First-principles data

In3AlAs4 (space group P-43m), Y on Al's site, an ordered alloy by HSE06 hybrid DFT → distance from the Y atom to its nearest neighbour, As (charge 0) 2.76 Å, displacement of the Y atom from the lattice site (charge 0) 0.03 Å